Computed values

Task: estimate the LAK on r2SCAN geometries result for an O atom (bonded to 2 In and 2 Zn; 3.06 Å from the defect) at interstitial H (charge -1; as a hydroxyl; nearest metals In at 2.5 Å, In at 2.7 Å, Zn at 2.7 Å, In at 2.7 Å and In at 2.9 Å) in amorphous InGaZnO4 with a low mass density of 5.53 g cm⁻³ (remark: such values missed their lab check; a learned potential made the glass; metals trap two of the electrons, and in HSE06 such forms are almost never as stable as charge +1; includes a lasting rearrangement of the glass).
Answer: nuclear quadrupole coupling constant C_Q of ¹⁷O -2.18 MHz